α-cristobalite SiO2(101) with 4.9 single silanols per nm², reaction O-GeCl3* + H2O → O-GeCl2(OH)* + HCl (co-reactant's ligand exchange; following O-H* + GeCl4 → O-GeCl3* + HCl; the grafted Ge is bonded to one O of the surface), 1.63 nm² cell
functional: transition-state theory on HSE06-D3(BJ)//r²SCAN+rVV10 with a CCSD(T) cluster correction
remark: r2SCAN+rVV10 missed its lab check on barriers
base-10 logarithm of the forward reaction rate constant (s⁻¹) from the adsorbed complex at 300 °C: 2.1
base-10 logarithm of the forward reaction rate constant (s⁻¹) from the adsorbed complex at 400 °C: 3.4

hydroxylated α-Al2O3(0001) surface with 15.3 nm⁻² of bridging OH, reaction O-Ta(NMe2)4* + H2O → O-Ta(NMe2)3(OH)* + HNMe2 (co-reactant's ligand exchange; following O-H* + Ta(NMe2)5 → O-Ta(NMe2)4* + HNMe2; the grafted Ta is bonded to one O of the surface), simulation box cross-sectional area: 1.37 nm2
functional: r²SCAN+rVV10
vibrational zero-point contribution to the energy barrier from the adsorbed state: -0.04 eV
zero-point energy of the transition state relative to that of the isolated reactants: 0.05 eV
ΔZPE of adsorption prior to reaction: 0.09 eV
zero-point vibrational energy (ZPVE) correction to the energy of reaction, from separated reactants to separated products: 0.08 eV

monoclinic ZrO2 (P21/c), interstitial O, net spin 1 μB at charge +1 and 0 μB at charge 0
functional: r2SCAN
remark: one charge is never the lowest (negative U); one vibration describes it poorly; from an extrapolated curve; such barriers missed their lab check, and real ones can be far lower
Marcus barrier height for electron trapping at the defect with charge +1: 1.25 eV

monoclinic HfO2, (Ti_Hf–Lu_Hf) defect complex, charge +1, spin 1, about C1 symmetry, nucleus: Hf with 7 O at 2.03 to 2.21 Å, 4.46 Å from the atom with the most spin
functional: DD-PBE0 on HSE06 geometries
site spin magnetisation (Voronoi-cell integration): -0.015 electrons

adsorbed NbCl5 on clean CoSi2(111) with a Si–Co–Si triple layer as the outermost layer, adsorbed as the whole molecule, 0.91 per square nanometre
functional: r²SCAN+rVV10
remark: partly dissociated, with a bond stretched by over 18%; at best metastable, as a reacted form is lower in r2SCAN+rVV10
net charge of the adsorbed species by Bader partitioning: -1.56 e
work function change upon adsorption: 0.20 eV
adsorbate magnetic moment, Hirshfeld spin analysis, magnitude: 0.73 Bohr magnetons

bare ZrN(100), ordered monolayer of the carboxylic acid C19H38O2 (R-COOH → RCOO* + ½ H2, R = octadecyl), 3.82 molecules per nm², 2 per cell
functional: optB88-vdW on rev-vdW-DF2 geometries
remark: not checked against measurements
SAM formation energy per molecule vs the unfunctionalized surface and gas-phase precursor (negative if exothermic): -5.19 eV

alpha-GaN, (Sc_Ga–Mn_Ga) defect complex, charge 0, spin 2, about Cs symmetry, nucleus: Ga with 4 N at 1.92 to 1.95 Å, 3.22 Å from the atom with the most spin, mean of 2 alike
functional: PBEsol on HSE06 geometries
remark: the isotropic part lacks core polarization
isotropic hyperfine parameter a(⁶⁹Ga): 20.4 MHz
⁶⁹Ga anisotropic hyperfine parameter b (A∥ = a + 2b): 1.13 MHz

gaseous Hf(vinyl)4, name: tetravinylhafnium
functional: binary-encounter-Bethe (BEB) theory on G0W0 levels//ωB97X-D3(BJ)
remark: not checked against measurements
total electron ionization cross section at 10 eV: 0.160 Å²
total electron ionization cross section at 12 eV: 2.24 Å²
total electron ionization cross section at 15 eV: 5.69 Å²
total electron ionization cross section at 20 eV: 11.7 Å²
total electron ionization cross section at 30 eV: 19.9 Å²
total electron ionization cross section at 50 eV: 26.0 Å²

Ru(0001), with a quarter layer of O in hcp hollows (2×2), band of the in-plane vibration of H bonded to three Ru (the lower in wavenumber of 2 such; 2 modes per cell) at the reacting site after the step H2 → H* + H* (H2 dissociates at a bond to H), 1.0 nm² cell
functional: r²SCAN+rVV10
remark: such values missed their lab check in r2SCAN+rVV10; the product may have lower forms
harmonic wavenumber of the lowest mode in the band: 733 cm^-1
ν̃_harm of the band's highest-wavenumber component: 754 cm^-1

bilayer of GaSe-type GaInS2 (S-Ga-In-S from the bottom) on PtSe2 in AbC BaaB stacking, bottom-up stacking notation, uppercase anions, strained into a commensurate 1×1 cell
functional: optB86b-vdW
remark: not checked against measurements
absolute VBM position (referenced to the vacuum above): -6.037 eV
vacuum-aligned CBM (top-side vacuum reference): -4.784 eV

slab model of the tetragonal Hf0.5Zr0.5O2 (101) surface (P42/nmc, free-standing, 6 cation layers), indexed on a 3.6 × 3.6 × 5.2 Å cell, Hf and Zr in alternate planes, with 2 H2O taken up on each face, doped with 1 Ti for Hf per 45 Å² cell, dopants in the second cation layer at the face with the higher vacuum level before doping
functional: LDA on r²SCAN+rVV10 geometries
remark: the same calculation in r2SCAN+rVV10 missed its lab check; the doped film is only metastable with the dopants in the middle
E_seg (vs. middle of the film, negative = favorable): -0.089 eV per Ti

Si(100)-(2×1):Cl with one Cl per dimer Si atom, one impact of a neutral 50 eV Ar atom, incident at 55° from the normal, on a line that passes 0.91 Å from Cl 1.9 Å above the top and 1.65 Å from Si 1.2 Å below the top, slab at 0 K, at the moment of the greatest force on the projectile
functional: r²SCAN molecular dynamics
remark: one trajectory, not a mean
force on the incident particle: 42.2 eV/Å
distance between the projectile and the nearest Cl atom: 1.51 Å
vertical distance of the projectile below the host's top atom (negative above it): -2.50 Å
kinetic energy carried by the projectile: 26.03 eV

reaction cyclo[C(CC)CHCHCHCH]* → CHCHCHCHCCC* on Mo(110) precovered with 10.7 O per nm², slab area 1.12 × 10⁻¹⁴ cm² per cell
functional: optB88-vdW//rev-vdW-DF2
remark: the same calculation in rev-vdW-DF2 missed its lab check on clean surfaces' barriers; the layer rearranges into a higher form than its reference, and a lower one may exist; the layer has a lower arrangement that the search missed; the barrier may be far too high, as the path may not begin at the reactant's lowest pose
activation energy from the adsorbed reactant: 1.44 eV
reverse activation barrier from the adsorbed product: 0.88 eV

amorphous indium gallium zinc oxide with an atomic ratio of In:Ga:Zn = 10:1:1, O atom (bonded to 3 In; 3.19 Å from the defect) at an O vacancy with one H 3.6 Å away (charge -1; as H on metal; the missing O was bonded to 3 In and 1 Zn; the metals nearest to the vacant site are In at 1.7 Å, In at 2.0 Å, In at 2.3 Å, In at 3.5 Å and In at 3.9 Å)
functional: r2SCAN
remark: not checked against measurements; a learned potential made the glass; it may ionize in a larger cell; metals trap two of the electrons, and in HSE06 such forms are almost never as stable as charge +1; without the cell's charged background, about 0.2 eV higher per unit of positive charge; with the core hole its sign may differ
initial-state contribution to the O 1s binding energy shift from the average over O atoms in the defect-free film: -0.16 eV
initial-state oxygen 1s core-electron binding energy minus that of the same atom without the defect: -0.08 eV

Ge(100)-(2×1):H, one H per surface dimer atom, reaction Ge-H* + Zr(NMe2)4 → Ge-NMe2* + ZrH(NMe2)3 (ligand's swap with surface hydrogen), slab model with a 1.28 nm² lateral cell
functional: r²SCAN+rVV10
remark: not checked against measurements
reactant adsorption energy (negative if bound): -0.70 eV
ΔE_rxn from the separated reactants to the separated products: 0.80 eV
reaction energy to the adsorbed product state, referenced to the separated reactants, before desorption: -0.36 eV
ΔE_des of the gaseous product: 1.15 eV

bond-breaking step that turns adsorbed Al(CH3)2ClF into adsorbed Al(CH3)2F plus chlorine adatom on Al/Ru-terminated RuAl(110)
functional: harmonic transition-state theory on rev-vdW-DF2
remark: this method missed its lab check on barriers; an adsorbate has partly split
log10 kf(200 °C) in s⁻¹: 12.1
log10 kf(300 °C) in s⁻¹: 12.2
log10 kf(400 °C) in s⁻¹: 12.2

gas-phase reaction CoCp(CO) + SiH3NHSiH3 → CoH(N(SiH3)2)Cp(CO), second reactant: a molecular model of an imide bridge; surface modeled: silicon nitride
functional: transition-state theory with Eckart tunneling on ωB97M-V//ωB97X-D3(BJ)
remark: not checked against measurements; needs a change of spin, so may be far slower; another path, which needs no crossing of spins, may set the rate
log10 of the singlet-channel high-pressure limiting rate coefficient in cm³ molecule⁻¹ s⁻¹ at 300 °C: -24.0

Al(C2H5)2I* dissociating to Al(C2H5)2* + I* on Al/Cu-terminated θ-CuAl2(101)
functional: harmonic transition-state theory on RPBE//rev-vdW-DF2
remark: a bond is so stretched that an adsorbate may be little more than its pieces; no saddle was found on the path
log10 kf(200 °C) in s⁻¹: 13.0
log10 kf(300 °C) in s⁻¹: 13.1
log10 kf(400 °C) in s⁻¹: 13.1

BN (F-43m), Mg_i center, neutral defects, 1 × 10²⁰ cm⁻³, 300 K, RTA
functional: r²SCAN + T-matrix and Boltzmann transport
remark: this method missed its lab check
frequency below which phonons contribute 50% of κL: 4.5 THz
phonon MFP at 50% thermal conductivity accumulation: 610 nm

ordered Hf0.5Zr0.5O2 (Pc), La_Hf center, μ_tot(q = 0) = 1 μB, μ_tot(q = -1) = 0 μB
functional: r2SCAN
remark: the same atoms are lower as another defect; the host also self-traps holes; such energies were too low in their lab check
vertical absorption energy for exciting a valence band electron to the defect at charge 0: 1.28 eV

TiSi2 (Fddd), free-standing (010) slab, 1.24 nm thick,, at 300 K with current in the [100] direction, ordered fluorine adatoms on the upper surface at 4.9 per nm², 18 atomic planes, both surfaces ending in silicon and cut 0.72 Å above the nearest underlying titanium plane, axes a, b, c in order of increasing length
functional: r2SCAN
remark: not checked against measurements
ballistic conductance per unit width G/W: 6.91 G₀/nm
ballistic conductance per unit cross-sectional area: 0.433 ×10¹⁵ S/m²
(G_bal/A)/(G_bal/A)_bulk: 0.648
ratio of electrical conductivity to that of the bulk for a common constant relaxation time: 0.432
ballistic conductance normalised by that of the bare film for the same transport direction: 0.749